r2SCAN on HSE06 geometries gives O-site C in rutile SnO2 in P42/mnm (charge -1, spin 1/2, about C2v symmetry, nucleus: Sn with 5 O at 2.06 to 2.12 Å and 1 C at 2.08 Å, 2.08 Å from the atom with the most spin, mean of 3 alike) (remark: the isotropic part lacks core polarization) an isotropic ¹¹⁹Sn hyperfine coupling a of 735 MHz and an axial ¹¹⁹Sn hyperfine coupling b (A∥ = a + 2b) of -13.5 MHz.